Simulation summary

Calculations on the zinc indium oxide Zn$_{2}$In$_{2}$O$_{5}$ (space group Cm, #8) with r2SCAN yield a magnetic moment of 0.00 μB/atom.
With r2SCAN+rVV10, we obtain for KLaSi(CN2)4 (space group P21212) a density of 2.49 g/cm³, an energy above competing phases of 42 meV/atom and a cohesive energy of 5.91 eV/atom.
With r2SCAN, we obtain for Li$_{2}$Cs$_{2}$GeO$_{4}$ (space group P-1, #2) a lattice thermal conductivity in its best direction at 300 K by the Boltzmann equation in r2SCAN of 1.31 W/(m K).
Calculations on Bi$_{2}$OS$_{2}$ (space group P4/nmm, #129) with HSE06, with r2SCAN's spin-orbit correction yield a computed band gap in the photodiode of 0.69 eV.
Calculations on Zr3V3N (space group Fd-3m) with r2SCAN yield a width of the hyperbolic range of photon energy of 0.00 eV, a chroma C* of 2, a lightness L* of 80, a redness a* of 1, a yellowness b* of 2 and a least plasma energy over polarisations of 1.38 eV.
With r2SCAN, we obtain for the (22-1) face of indium gallium aluminum oxide InGa$_{2}$AlO$_{6}$ (space group C2/c, #15) a surface energy of 1.20 J/m2.
With r2SCAN, we obtain for HfMn$_{6}$Sn$_{6}$ intermetallic (space group P6/mmm, #191) a volume of 18.7 Å³/atom.
With optB86b-vdW, we obtain for (XeF2)(N2O4) (space group P-1) a formation energy of -0.46 eV/atom.
With r2SCAN, we obtain for MgAl2S4 (space group Fd-3m) (temperature: 300) a lattice thermal conductivity in its best direction at 300 K by the Boltzmann equation in r2SCAN of 10.58 W/(m K), a mean lattice thermal conductivity with one isotope of each element at 300 K by the Boltzmann equation in r2SCAN of 10.67 W/(m K), a share of the heat-carrying phonons' scattering that is by four-phonon collisions at 300 K by the Boltzmann equation in r2SCAN of 4.5 %, a free path beyond which half of the heat is carried at 300 K by the Boltzmann equation in r2SCAN of 70.6 nm, a lattice thermal conductivity along a at 300 K by the Boltzmann equation in r2SCAN of 10.58 W/(m K) and a lattice thermal conductivity along b at 300 K by the Boltzmann equation in r2SCAN of 10.58 W/(m K).
Calculations on the calcium gallium phosphide Ca$_{3}$Ga$_{2}$P$_{4}$ (space group C2/c, #15) with HSE06 yield a computed band gap of 1.71 eV.
With r2SCAN, we obtain for NaSbTeO$_{6}$ (space group P-31c, #163) a lattice thermal conductivity along a at 300 K by the Boltzmann equation in r2SCAN of 17.75 W/(m K), a lattice thermal conductivity along b at 300 K by the Boltzmann equation in r2SCAN of 17.75 W/(m K), a lattice thermal conductivity along c at 300 K by the Boltzmann equation in r2SCAN of 1.88 W/(m K), a free path beyond which half of the heat is carried at 300 K by the Boltzmann equation in r2SCAN of 52.9 nm, a mean lattice thermal conductivity with one isotope of each element at 300 K by the Boltzmann equation in r2SCAN of 12.65 W/(m K) and a share of the heat-carrying phonons' scattering that is by four-phonon collisions at 300 K by the Boltzmann equation in r2SCAN of 12.3 %.
With Boltzmann equation in r2SCAN+rVV10, with Hg's mass set to 112.4, we obtain for the mercury cadmium selenide HgCd$_{2}$Se$_{3}$ (space group Cc, #9) (temperature: 300, mass of: Hg, mass: 112.4) a share of the heat-carrying phonons' scattering that is by four-phonon collisions at 300 K by the Boltzmann equation in r2SCAN, with one element's mass changed of 43.1 %, a free path beyond which half of the heat is carried at 300 K by the Boltzmann equation in r2SCAN, with one element's mass changed of 17.2 nm, a lattice thermal conductivity along a at 300 K by the Boltzmann equation in r2SCAN, with one element's mass changed of 1.23 W/(m K), a lattice thermal conductivity along b at 300 K by the Boltzmann equation in r2SCAN, with one element's mass changed of 1.08 W/(m K) and a lattice thermal conductivity along c at 300 K by the Boltzmann equation in r2SCAN, with one element's mass changed of 1.14 W/(m K).